## V_O near the orthorhombic HfO2(100)/amorphous SiO2 interface, 5.0 Å into the amorphous SiO2 from interface 1, total charge 0, reaction: Si-Si + H2 → Si-H + H-Si
HISS results
remark: one path at one site in one model; may include a change elsewhere in the stack; not checked against measurements
energy of the initial state relative to the neutral site alone and H2 in the gas: 0.03 eV
energy of the transition state relative to the neutral site alone and H2 in the gas: 2.27 eV
energy of the final state relative to the neutral site alone and H2 in the gas: -0.75 eV